DFT results

1. ScAl$_2$CNO [R-3m, #166], +1.5% uniaxial strain along [11-20]: DFT (PBEsol) lowest Γ-point phonon frequency excluding acoustic modes (imaginary reported as negative) 110.9 1/cm
2. WCu$_4$Al$_3$ [I4/mmm, #139]: SevenNet-l3i5 (machine-learned potential) lowest Γ-point phonon frequency excluding acoustic modes (imaginary reported as negative) 109.6 1/cm